DFT results

According to rev-vdW-DF2, In substituting for one Ni atom at a depth of 2.1 Å in Al/Ni-terminated NiAl(110) (remark: metastable, as a structure with a displaced host atom lies over 1 eV lower) has a vertical offset of In above the highest atoms of the clean substrate of -1.89 Å, a shift of In from its lattice site of 0.25 Å, a distance from the indium atom to its nearest aluminum neighbor of 2.64 Å, a distance from the indium atom to its nearest nickel neighbor of 2.67 Å, a partial charge on In from Bader analysis of -0.64 e and a greatest distance moved by a host atom of 0.46 Å.
At the rev-vdW-DF2 level, In in place of one Nb atom 2.2 Å below the Nb(110) surface shows a vertical offset of In above the highest atoms of the clean substrate of -2.25 Å, a shift of In from its lattice site of 0.01 Å, a distance from the indium atom to its nearest niobium neighbor of 2.90 Å, a partial charge on In from Bader analysis of -0.50 e and a greatest distance moved by a host atom of 0.13 Å.
At the rev-vdW-DF2 level, In-doped Pd(111) (one substitutional In in the topmost layer) shows a vertical offset of In above the highest atoms of the clean substrate of 0.15 Å, a shift of In from its lattice site of 0.16 Å, a distance from the indium atom to its nearest palladium neighbor of 2.77 Å, a partial charge on In from Bader analysis of 0.70 e and a greatest distance moved by a host atom of 0.03 Å.
According to rev-vdW-DF2, In in place of one Mo atom 4.0 Å below the stepped Mo(321) surface has a vertical offset of In above the highest atoms of the clean substrate of -3.99 Å, a shift of In from its lattice site of 0.02 Å, a distance from the indium atom to its nearest molybdenum neighbor of 2.79 Å, a partial charge on In from Bader analysis of -0.06 e and a greatest distance moved by a host atom of 0.11 Å.
According to rev-vdW-DF2, Ni/Si-terminated NiSi(111) with one Ni atom 0.3 Å below the surface replaced by In (indexed with b < a < c, In off-site after relaxation) (remark: metastable, as the impurity lies lower away from the site) has a vertical offset of In above the highest atoms of the clean substrate of 1.04 Å, a shift of In from its lattice site of 1.36 Å, a distance from the indium atom to its nearest silicon neighbor of 2.66 Å, a distance from the indium atom to its nearest nickel neighbor of 3.02 Å, a partial charge on In from Bader analysis of 0.33 e and a greatest distance moved by a host atom of 0.42 Å.
At the rev-vdW-DF2 level, one In atom filling a single Cu vacancy 1.0 Å beneath the Al-terminated (001) facet of CuAl2 (θ) (off-site relaxation of In) shows a vertical offset of In above the highest atoms of the clean substrate of 1.09 Å, a shift of In from its lattice site of 2.07 Å, a distance from the indium atom to its nearest aluminum neighbor of 2.75 Å, a partial charge on In from Bader analysis of -0.57 e and a greatest distance moved by a host atom of 0.33 Å.
At the rev-vdW-DF2 level, In_Si in δ-Ni2Si(100) (Ni termination, depth 0.6 Å) (indexed with b < a < c, In off-site after relaxation) (remark: run without spin, though it may be magnetic) shows a vertical offset of In above the highest atoms of the clean substrate of 0.24 Å, a shift of In from its lattice site of 0.87 Å, a distance from the indium atom to its nearest nickel neighbor of 2.50 Å, a partial charge on In from Bader analysis of 0.35 e and a greatest distance moved by a host atom of 0.19 Å.
According to rev-vdW-DF2, substitutional In on one Si site 0.6 Å below the Si-terminated C54-TiSi2(111) surface (crystal axes a, b, c in order of increasing length) (remark: the clean surface is partly reconstructed) has a vertical offset of In above the highest atoms of the clean substrate of 0.06 Å, a shift of In from its lattice site of 0.69 Å, a distance from the indium atom to its nearest silicon neighbor of 2.65 Å, a distance from the indium atom to its nearest titanium neighbor of 2.69 Å, a partial charge on In from Bader analysis of -0.14 e and a greatest distance moved by a host atom of 0.24 Å.
At the rev-vdW-DF2 level, one In atom filling a single Ta vacancy 1.2 Å beneath the Si-terminated (10-12) facet of TaSi2 (off-site relaxation of In) shows a vertical offset of In above the highest atoms of the clean substrate of -0.14 Å, a shift of In from its lattice site of 1.16 Å, a distance from the indium atom to its nearest silicon neighbor of 2.83 Å, a distance from the indium atom to its nearest tantalum neighbor of 3.22 Å, a partial charge on In from Bader analysis of 0.36 e and a greatest distance moved by a host atom of 0.85 Å.
At the rev-vdW-DF2 level, In substituting for one Si atom in the outermost atomic layer of Si-terminated PtSi(011) (b < a < c setting) shows a vertical offset of In above the highest atoms of the clean substrate of 0.65 Å, a shift of In from its lattice site of 0.65 Å, a distance from the indium atom to its nearest platinum neighbor of 2.85 Å, a distance from the indium atom to its nearest silicon neighbor of 3.16 Å, a partial charge on In from Bader analysis of 0.52 e and a greatest distance moved by a host atom of 0.09 Å.
At the rev-vdW-DF2 level, Al/Rh-terminated RhAl(110) with one Al atom 4.3 Å below the surface replaced by In shows a vertical offset of In above the highest atoms of the clean substrate of -4.29 Å, a shift of In from its lattice site of 0.03 Å, a distance from the indium atom to its nearest rhodium neighbor of 2.63 Å, a distance from the indium atom to its nearest aluminum neighbor of 3.01 Å, a partial charge on In from Bader analysis of 0.59 e and a greatest distance moved by a host atom of 0.12 Å.
According to rev-vdW-DF2, In in place of one Si atom in the top plane of the Si-terminated Mo3Si(110) surface has a vertical offset of In above the highest atoms of the clean substrate of 0.47 Å, a shift of In from its lattice site of 0.48 Å, a distance from the indium atom to its nearest molybdenum neighbor of 2.85 Å, a partial charge on In from Bader analysis of -0.03 e and a greatest distance moved by a host atom of 0.08 Å.
According to rev-vdW-DF2, one In atom filling a single Si vacancy in the uppermost plane of the Co/Si-terminated CoSi (100) facet has a vertical offset of In above the highest atoms of the clean substrate of 0.64 Å, a shift of In from its lattice site of 0.64 Å, a distance from the indium atom to its nearest cobalt neighbor of 2.55 Å, a distance from the indium atom to its nearest silicon neighbor of 2.89 Å, a partial charge on In from Bader analysis of 0.35 e and a greatest distance moved by a host atom of 0.13 Å.
According to rev-vdW-DF2, In-doped Cu(111) (one substitutional In in the topmost layer) has a vertical offset of In above the highest atoms of the clean substrate of 0.69 Å, a shift of In from its lattice site of 0.69 Å, a distance from the indium atom to its nearest copper neighbor of 2.67 Å, a partial charge on In from Bader analysis of 0.32 e and a greatest distance moved by a host atom of 0.04 Å.
According to rev-vdW-DF2, In in place of one Si atom 3.0 Å below the Si-terminated NiSi2(111) surface has a vertical offset of In above the highest atoms of the clean substrate of -2.94 Å, a shift of In from its lattice site of 0.10 Å, a distance from the indium atom to its nearest nickel neighbor of 2.49 Å, a distance from the indium atom to its nearest silicon neighbor of 2.76 Å, a partial charge on In from Bader analysis of 0.52 e and a greatest distance moved by a host atom of 0.29 Å.
At the rev-vdW-DF2 level, In in place of one Co atom 0.2 Å below the Al/Co-terminated CoAl(110) surface (In relaxes off the site) shows a vertical offset of In above the highest atoms of the clean substrate of 1.04 Å, a shift of In from its lattice site of 1.24 Å, a distance from the indium atom to its nearest aluminum neighbor of 2.79 Å, a distance from the indium atom to its nearest cobalt neighbor of 2.99 Å, a partial charge on In from Bader analysis of -0.17 e and a greatest distance moved by a host atom of 0.16 Å.